SiN(C(CH₃)(NCH₃))(CH₃) adsorbed on Ni/Si-terminated NiSi(010) (axes b < a < c)
functional: RPBE//rev-vdW-DF2
remark: the same calculation in rev-vdW-DF2 missed its lab check
reaction energy of formation from gaseous CH₄, NH₃, SiH₄ and H₂: 4.23 eV

amorphous oxide of In and Ga in the atomic ratio 2:1, O atom (neighbours Ga at 1.95 Å (which has 4 O), In at 2.23 Å (6 O), In at 2.24 Å (5 O), In at 2.35 Å (6 O); 2.42 Å from the defect) at an O vacancy (charge 0; the missing O was bonded to 2 In and 1 Ga; nearest metals In at 1.9 Å, In at 2.1 Å, Ga at 2.2 Å, In at 3.6 Å and In at 3.6 Å)
functional: LAK on r²SCAN geometries
remark: such values missed their lab check; a learned potential made the glass; it may ionize in a larger cell
¹⁷O quadrupolar coupling constant C_Q: -2.24 MHz
EFG asymmetry parameter η: 0.71

Al(C₂H₅)F adsorbate on NiAl(100), Al-terminated
functional: rev-vdW-DF2
minimum Al-Al bond length between adsorbate and surface: 2.71 angstrom
d(F_ads–Al_surf), shortest: 1.83 angstrom
d_Al–C of the adsorbed species: 1.97 angstrom
d_C–H of the adsorbed species: 1.10 angstrom
adsorbate C–C bond length: 1.54 angstrom
d_Al–F of the adsorbed species: 1.90 angstrom

Ta (P4₂/mnm, tetragonal), H–vacancy complex, most stable of the nonequivalent Ta vacancy sites
functional: r²SCAN+rVV10 on rescaled r²SCAN geometries
remark: not checked against measurements
log10 of the vacancy concentration per host atom required to trap 50% of the H at 100 °C: -4.6
log10 of the vacancy concentration per host atom required to trap 50% of the H at 400 °C: -2.8
log10 of the vacancy concentration per host atom required to trap 50% of the H at 800 °C: -1.9